DFT results

amorphous SiO2 with a methylated surface, used as a model of SiOCH, having 2.8 Si-CH3 and 1.4 OH per square nanometer, reaction triazole → C2H2N3* + H* (by N-H scission, opening one of the surface's Si-O bonds; triazole = 1,2,4-triazole), cell footprint 1.45 nm² by ωB97M-V//r2SCAN+rVV10 (remark: r2SCAN+rVV10 missed its lab check on barriers; one patch of a glass that a learned potential made; the slab may have a lower form) → E_TS − E_IS, with the adsorbed state as initial state (IS) 2.25 eV, ΔE‡ relative to the separated reactants 1.26 eV
silicon (100)-(2×1) surface, dimer dangling bonds each saturated by one H, reaction Si-H* + Si(nPr)Cl3 → Si-Si(nPr)Cl2* + HCl (ligand exchange on a hydrogen-ended surface), cell cross-section 1.18 nm² parallel to the surface by rev-vdW-DF2//r2SCAN+rVV10 (remark: not checked against measurements) → surface reaction barrier from the adsorbed reactant, E_act 1.70 eV, ΔE_TS with reactants at infinite separation as reference 1.31 eV, reverse barrier from the adsorbed products 1.13 eV, energetic span of the reaction path, desorption included (largest rise from any state to a later one) 1.70 eV